DFT results

MgSn3 (Pm-3m, cubic) was studied in DFT (r2SCAN), where its L* (CIELAB colour) equals 92, its CIELAB red-green coordinate a* equals 4, its yellowness (b*) equals 1 and its CIELAB chroma equals 4.